Crystal, Symmetry, Theory, Magnetic moment per atom [μB per atom]
CuNi₂O₄, Fd-3m, r²SCAN, 0.14
Zr₂MnAl₃, P6₃/mmc, r²SCAN, 0.00
hexagonal Pt₂Si, -, r²SCAN, 0.00
Cs2PdO2, Immm, r²SCAN+rVV10, 0.00